* aqueous [Ni(C2H3N3)(H2O)5]²⁺, octahedral, triplet, ligand bound by 1 ring N, protonated at ring N; ligand, in any protonation state: 1,2,3-triazole: B3LYP-D4/C-PCM with 12 explicit outer waters average distance from nickel to the nitrogen donor in the ligand's ring 2.080 angstrom, average Ni–O_w bond distance 2.111 angstrom, total number of HBs donated to the outer solvating waters 10, no. of H-bonds accepted from outer H₂O 4
* aqueous [Ni(CHN₄)(H₂O)₅]⁺ ion, octahedral, triplet, ligand bound by 1 ring N; ligand, in any protonation state: tetrazolate: B3LYP-D4/C-PCM with 12 explicit outer waters average distance from nickel to the nitrogen donor in the ligand's ring 2.080 angstrom, average Ni–O_w bond distance 2.114 angstrom, total number of HBs donated to the outer solvating waters 9, no. of H-bonds accepted from outer H₂O 6